Calculations on Ag1 Hf1 Pd1 (space group No. 107) (uniaxial strain ε = -0.5% along [110]) with CHGNet 0.3.0 (machine-learned potential) yield a volume per atom of 18.1 A^3/atom.
With BLYP, we obtain for Cu5 Ir1 (space group No. 123) a computed energy band gap of 0.00 eV.
Calculations on Cu1 F4 Ge1 (space group No. 15) with DFT (r2SCAN) yield a computed energy band gap of 0.80 eV.
Calculations on N1 Ni3 (space group No. 182) with DFT (r2SCAN) yield a volume per atom of 9.6 A^3/atom.
Calculations on ZrP2O6H2 (space group P-3m1) with r²SCANh yield a computed E_g (direct) of 5.908 eV.
Calculations on Al2 Fe1 Pt1 (space group No. 123) with EAM (force field) yield a lowest ω_opt(Γ) (< 0 if imaginary) of 108.1 cm⁻¹.
Calculations on Ag3 Au5 Zr4 (space group No. 107) with MACE-MPA-0 (machine-learned potential) yield a bulk modulus B of 109 GPa.
Calculations on 1T-TiSe₂ (space group No. 164) (uniaxial strain ε = -1.5% along [1-100]) with r²SCAN+D3(BJ) yield a unit-cell parameter a of 3.501 Å, a cell length c of 6.051 Å, a ρ of 5.273 g/cc, a ⟨d_NN⟩ of 2.534 Å, a distance from selenium to the closest atom in its first coordination shell of 2.534 Å and a d_max from Se to its first coordination shell of 2.546 Å. As measured, unstrained TiSe2 (P-3m1) has a = 3.528, c = 6.003 Å. As measured, unstrained TiSe2 (hexagonal, P-3m1) has a density of 5.26 g/cm³.
Calculations on Na1 O3 Ru1 (space group No. 11) with PBEsol+DMFT yield a largest lasting magnetic moment of any d shell in the paramagnetic regime of 0.728 Bohr magnetons, a highest instantaneous on-site magnetic moment of the d electrons of 1.727 Bohr magnetons and an effective mass enhancement of 1.742.
With SevenNet-l3i5+D3(BJ) (machine-learned potential), we obtain for C₆H₁₆ClIN₂Zn (space group No. 15) a lowest ω_opt(Γ) (< 0 if imaginary) of 18.83 cm⁻¹.
With DFT (r2SCAN), we obtain for Ba1 O4 Ru1 (space group No. 141) (remark: doubtful) a m_e* of 5.04 m_0.
Calculations on Br3 Cd1 H3 S1 (space group No. 1) with HLE16 (remark: doubtful) yield an orientationally averaged effective hole mass (harmonic average) of 2.194 m_0.
With PET-OMat-S (machine-learned potential), we obtain for As3 Ga4 N1 (space group No. 221) a G_Hill of 32.71 GPa, an aggregate Young's modulus Y (VRH) of 86.20 GPa, a single-crystal elastic constant C11 of 155.4 GPa, a single-crystal elastic constant C12 of 40.37 GPa, a single-crystal elastic constant C44 of 22.01 GPa and a VRH Poisson's ratio of 0.318.
With DFT (r2SCAN), we obtain for CaBi2S4 (space group I422) a ρ of 5.301 g/cc, a ⟨d_NN⟩ of 2.790 Å, a unit-cell parameter a of 7.244 Å, a cell length c of 6.999 Å and an average distance from the Bi site to its 4 nearest neighbors of 2.732 Å.
Calculations on Hf2Co6B (space group Fm-3m) (+0.75% biaxial strain in the (001) plane) with DFT (PBEsol) yield a volume per atom of 11.5 A^3/atom.
With AM05, we obtain for A15 Nb₃Al (space group No. 223) a volume per atom of 17.0 A^3/atom.
Calculations on C1 Li2 P2 (space group No. 139) with DFT (PBEsol) yield a computed E_g (direct) of 0.896 eV.
With DFT (r2SCAN), we obtain for Cd6 S1 Se1 Te4 (space group No. 164) a volume per atom of 26.0 A^3/atom.
Calculations on Ba2 I1 K1 O6 (space group No. 148) (uniaxial strain ε = +0.8% along [11-20]) with vdW-DF-cx (remark: doubtful: the cells may differ in a second way, such as a distortion that only some of them made, so their differences needn't come from the stated change) yield an orientationally averaged effective hole mass (harmonic average) of 2.241 m_0.
With hybrid DFT (HSE06), we obtain for Al3 As3 Ga5 Sb5 (space group No. 6) a computed energy band gap of 0.37 eV.
With PET-MAD-S 1.6 (machine-learned potential), we obtain for Hg3Zn5S6Se2 (space group P3m1) a bulk modulus B of 63 GPa.
With hybrid DFT (HSE06), we obtain for C₁₄H₂₄N₂NiO₁₅P₄ (space group No. 15) (under 2 GPa pressure) a largest atomic spin magnetic moment of 1.740 Bohr magnetons.
Calculations on Br3 Cl3 K2 S1 (space group No. 42) with SCAN yield a computed energy band gap of 1.65 eV.
Calculations on TiIn2AlO6 (space group R3) (-1% biaxial strain in the (0001) plane) with DFT-LDA yield a mean density of states in a window of roughly ±0.2 eV centred on E_F of 0.509 states/eV per atom, a degree of spin polarisation around E_F of 90.99 % and a largest atomic spin magnetic moment of 0.685 Bohr magnetons.